Computed values

We ran PW91 on carbon replacing nitrogen (C$_\text{N}$) (site 2 of 2) in beta-N$_{4}$Si$_{3}$ (x_C = 12.5%) and found that its total magnetization of the cell is 0.986 μ_B and its maximum site-projected spin moment is 0.338 μ_B.
We ran DFT-PBE on the (10-10) surface of Ta2VC3 (P-3m1) (8.1 Å film) and found that its average nearest-neighbor distance is 2.037 Å, its vertical distance between the film's topmost and bottommost nuclei is 6.777 Å and its shortest interatomic distance is 1.941 Å.